formula; symmetry; method; result
NaLiCeSe₃; P2₁/m; r²SCAN + spin-orbit coupling; "SOC-induced valence-band spin splitting 0.00 meV; VB spin-splitting coefficient α 0.00 eV Å; conduction-band spin splitting Δ_c 0.00 meV; linear spin-splitting coefficient of the conduction band 0.00 eV Å"
IrSeI; C2/m; r²SCAN + spin-orbit coupling; "SOC-induced valence-band spin splitting 0.00 meV; VB spin-splitting coefficient α 0.00 eV Å; conduction-band spin splitting Δ_c 0.00 meV; linear spin-splitting coefficient of the conduction band 0.00 eV Å"
KAgSO4; P31c; r²SCAN + spin-orbit coupling; "SOC-induced valence-band spin splitting 3 meV; VB spin-splitting coefficient α 0.05 eV Å; conduction-band spin splitting Δ_c 0.00 meV"
Rb₂LiBO₃; C2; r²SCAN + spin-orbit coupling; "SOC-induced valence-band spin splitting 3 meV; conduction-band spin splitting Δ_c 0.00 meV"
C₁₂H₁₄I₂N₂; P2₁/c; r²SCAN + spin-orbit coupling; "SOC-induced valence-band spin splitting 0.00 meV; VB spin-splitting coefficient α 0.00 eV Å; conduction-band spin splitting Δ_c 0.00 meV; linear spin-splitting coefficient of the conduction band 0.00 eV Å"
NaInO₂; R3̄m; r²SCAN + spin-orbit coupling; "SOC-induced valence-band spin splitting 0.00 meV; VB spin-splitting coefficient α 0.00 eV Å; conduction-band spin splitting Δ_c 0.00 meV; linear spin-splitting coefficient of the conduction band 0.00 eV Å"
CaLa₄Cu₆S₁₀; P1̄; r²SCAN + spin-orbit coupling; "SOC-induced valence-band spin splitting 0.00 meV; VB spin-splitting coefficient α 0.00 eV Å; conduction-band spin splitting Δ_c 0.00 meV; linear spin-splitting coefficient of the conduction band 0.00 eV Å"
Cs₃ZnH₅; I4/mcm; r²SCAN + spin-orbit coupling; "SOC-induced valence-band spin splitting 0.00 meV; VB spin-splitting coefficient α 0.00 eV Å; conduction-band spin splitting Δ_c 0.00 meV; linear spin-splitting coefficient of the conduction band 0.00 eV Å"
C₄H₈AgFN₈; P1̄; r²SCAN + spin-orbit coupling; "SOC-induced valence-band spin splitting 0.00 meV; VB spin-splitting coefficient α 0.00 eV Å; conduction-band spin splitting Δ_c 0.00 meV; linear spin-splitting coefficient of the conduction band 0.00 eV Å"
Sr₂Te₂S₅; P1̄; r²SCAN + spin-orbit coupling; "SOC-induced valence-band spin splitting 0.00 meV; VB spin-splitting coefficient α 0.00 eV Å; conduction-band spin splitting Δ_c 0.00 meV; linear spin-splitting coefficient of the conduction band 0.00 eV Å"
Cs2TlSbCl6; Fm-3m; r²SCAN + spin-orbit coupling; "SOC-induced valence-band spin splitting 0.00 meV; VB spin-splitting coefficient α 0.00 eV Å; CB split-off energy 0.86 eV; conduction-band spin splitting Δ_c 0.00 meV; linear spin-splitting coefficient of the conduction band 0.00 eV Å"
Li₄Ce₃Se₈; R3̄m; r²SCAN + spin-orbit coupling; "SOC-induced valence-band spin splitting 0.00 meV; VB spin-splitting coefficient α 0.00 eV Å; conduction-band spin splitting Δ_c 0.00 meV; linear spin-splitting coefficient of the conduction band 0.00 eV Å"